Computed values

PBE0-D3(BJ)//ωB97X-D3(BJ) run on the gas-phase dissociative ionization e⁻ + SiMe3(Me-amd) → SiMe2(Me-amd) + CH3⁺ + 2 e⁻, Me-amd: N,N'-dimethylacetamidinato (remark: not checked against measurements) finished: Eth (thermochemical, 0 K) = 13.40 eV
PBE0-D3(BJ)//ωB97X-D3(BJ) run on FeBr(CO)2⁻ + CO⁺ ion-pair channel of gas-phase FeBr(CO)3 under electron impact (remark: not checked against measurements; the double hybrid and the other functionals disagree; a ground state's spin is unsure) finished: Eth (thermochemical, 0 K) = 12.69 eV
CCSD(T)//ωB97X-D3(BJ) run on the gas-phase dissociative ionization e⁻ + GeMe2(OMe) → GeMe2 + OCH3⁺ (rearranged) + 2 e⁻ (remark: not checked against measurements; a structure keeps a stray imaginary mode) finished: Eth (thermochemical, 0 K) = 9.87 eV
ωB97M-V//ωB97X-D3(BJ) run on gas-phase I⁺ formation via e⁻ + PI → P + I⁺ + 2e⁻ (remark: not checked against measurements) finished: Eth (thermochemical, 0 K) = 12.45 eV
CCSD(T)//ωB97X-D3(BJ) run on the gas-phase dissociative ionization e⁻ + SnMeI2 → SnMeI + I⁺ + 2 e⁻ (remark: not checked against measurements) finished: Eth (thermochemical, 0 K) = 11.60 eV
ωB97M-V//ωB97X-D3(BJ) run on gas-phase DEA channel ZrH3(SH) + e⁻ → ZrH3⁻ + SH (remark: not checked against measurements; a ground state's spin is unsure) finished: Eth (thermochemical, 0 K) = 3.28 eV
B2GP-PLYP-D3(BJ)//ωB97X-D3(BJ) run on dissociative electron ionization of gaseous Rh(allyl) to Rh⁺, an allyl radical and 2 electrons (remark: not checked against measurements; an atom's spin-orbit lowering may be too small) finished: Eth (thermochemical, 0 K) = 10.69 eV
B2GP-PLYP-D3(BJ)//ωB97X-D3(BJ) run on electron-impact dissociative attachment of TeBr4 gas forming TeBr3 and Br⁻ (remark: not checked against measurements) finished: Eth (thermochemical, 0 K) = -1.41 eV
r2SCAN-D4//ωB97X-D3(BJ) run on gas-phase ion-pair formation e⁻ + BCl2(SMe) → BCl2⁺ + SMe⁻ + e⁻ (remark: not checked against measurements) finished: Eth (thermochemical, 0 K) = 10.00 eV
PBE0-D3(BJ)//ωB97X-D3(BJ) run on electron-impact dissociative attachment of RhOBr gas forming RhBr and O⁻ (remark: not checked against measurements) finished: Eth (thermochemical, 0 K) = 2.32 eV
PBE0-D3(BJ)//ωB97X-D3(BJ) run on the gas-phase dissociative electron attachment e⁻ + BCl(OH) → BCl⁻ + OH (remark: not checked against measurements) finished: Eth (thermochemical, 0 K) = 4.71 eV
CCSD(T)//ωB97X-D3(BJ) run on gas-phase ion-pair formation e⁻ + Al(dmae) → Al⁺ + dmae⁻ + e⁻, dmae: 2-dimethylaminoethoxo (remark: not checked against measurements) finished: Eth (thermochemical, 0 K) = 9.52 eV
ωB97M-V//ωB97X-D3(BJ) run on formation of the CHFBr⁺/F⁻ ion pair in electron collisions with free CHF2Br molecules (remark: not checked against measurements) finished: Eth (thermochemical, 0 K) = 9.96 eV
r2SCAN-D4//ωB97X-D3(BJ) run on gas-phase dissociative ionization e⁻ + Ta(O)Me3 → TaMe3 + O⁺ + 2 e⁻ (remark: not checked against measurements; a ground state's spin is unsure) finished: Eth (thermochemical, 0 K) = 22.44 eV
r2SCAN-D4//ωB97X-D3(BJ) run on dissociative electron ionisation of an isolated HfOF molecule into HfF⁺, atomic oxygen and 2 outgoing electrons (remark: not checked against measurements) finished: Eth (thermochemical, 0 K) = 14.67 eV
PBE0-D3(BJ)//ωB97X-D3(BJ) run on dissociative attachment of a free electron to MoO2Cl2 (gas phase, products MoOCl2⁻ and O) (remark: not checked against measurements) finished: Eth (thermochemical, 0 K) = 3.89 eV
B2GP-PLYP-D3(BJ)//ωB97X-D3(BJ) run on gas-phase dissociative electron attachment e⁻ + Pt(MeCp)Me2 → Pt(MeCp)Me⁻ (rearranged) + CH3 (remark: not checked against measurements) finished: Eth (thermochemical, 0 K) = 1.09 eV
CCSD(T)//ωB97X-D3(BJ) run on the gas-phase dissociative electron attachment e⁻ + FeCl2 → FeCl + Cl⁻ (remark: not checked against measurements; a ground state's spin is unsure) finished: Eth (thermochemical, 0 K) = 1.16 eV
CCSD(T)//ωB97X-D3(BJ) run on electron-induced ion-pair dissociation of gaseous InOBr into Br⁻ and a weakly bound InO⁺ complex (remark: not checked against measurements) finished: Eth (thermochemical, 0 K) = 8.41 eV
r2SCAN-D4//ωB97X-D3(BJ) run on gas-phase dissociative electron attachment e⁻ + Hthd → (CH3)3CC(OH)CHCO⁻ (rearranged) + tBu, parent molecule: 2,2,6,6-tetramethyl-3,5-heptanedione (enol) (remark: not checked against measurements) finished: Eth (thermochemical, 0 K) = 0.45 eV
B2GP-PLYP-D3(BJ)//ωB97X-D3(BJ) run on the gas-phase dissociative electron attachment e⁻ + BH2(OiPr) → BH2 + OiPr⁻ (remark: not checked against measurements) finished: Eth (thermochemical, 0 K) = 4.26 eV
ωB97M-V//ωB97X-D3(BJ) run on gas-phase dissociative ionization e⁻ + ZrMe(OMe) → Zr(OMe)⁺ + CH3 + 2 e⁻ (remark: not checked against measurements; a ground state's spin is unsure) finished: Eth (thermochemical, 0 K) = 8.76 eV
r2SCAN-D4//ωB97X-D3(BJ) run on dissociative electron ionisation of an isolated HfF3(NH2) molecule into HfF2(NH2)⁺, atomic fluorine and 2 outgoing electrons (remark: not checked against measurements) finished: Eth (thermochemical, 0 K) = 14.07 eV
CCSD(T)//ωB97X-D3(BJ) run on formation of the WF2(NH2)⁺/F⁻ ion pair in electron collisions with free WF3(NH2) molecules (remark: not checked against measurements; a ground state's spin is unsure) finished: Eth (thermochemical, 0 K) = 9.72 eV
r2SCAN-D4//ωB97X-D3(BJ) run on formation of the CFBr⁺/Br⁻ ion pair in electron collisions with free CFBr2 molecules (remark: not checked against measurements) finished: Eth (thermochemical, 0 K) = 8.46 eV
PBE0-D3(BJ)//ωB97X-D3(BJ) run on gas-phase dissociative electron attachment e⁻ + GeH2(NMe3) → GeH2⁻ + NMe3 (remark: not checked against measurements) finished: Eth (thermochemical, 0 K) = 0.05 eV
ωB97M-V//ωB97X-D3(BJ) run on gas-phase dissociative ionization e⁻ + HfEtCl → HfCl + C2H5⁺ + 2 e⁻ (remark: not checked against measurements; the spin-orbit correction may lower a closed shell slightly too much) finished: Eth (thermochemical, 0 K) = 10.90 eV
B2GP-PLYP-D3(BJ)//ωB97X-D3(BJ) run on gas-phase dissociative ionization e⁻ + Si(vinyl)F → SiF + C2H3⁺ + 2 e⁻ (remark: not checked against measurements) finished: Eth (thermochemical, 0 K) = 12.22 eV
PBE0-D3(BJ)//ωB97X-D3(BJ) run on the gas-phase dissociative ionization e⁻ + HfCl(OH)3 → Hf(OH)3 + Cl⁺ + 2 e⁻ (remark: not checked against measurements) finished: Eth (thermochemical, 0 K) = 18.28 eV
B2GP-PLYP-D3(BJ)//ωB97X-D3(BJ) run on gas-phase dissociative electron attachment e⁻ + Co(MeCp) → Co⁻ + MeCp (remark: not checked against measurements) finished: Eth (thermochemical, 0 K) = 1.98 eV
B2GP-PLYP-D3(BJ)//ωB97X-D3(BJ) run on gas-phase dissociative ionization e⁻ + AlMe2(GeH3) → AlMe2⁺ + GeH3 + 2 e⁻ (remark: not checked against measurements) finished: Eth (thermochemical, 0 K) = 9.10 eV
PBE0-D3(BJ)//ωB97X-D3(BJ) run on gas-phase dissociative electron attachment e⁻ + ZnH(tBu) → ZnH⁻ + tBu (remark: not checked against measurements) finished: Eth (thermochemical, 0 K) = 1.57 eV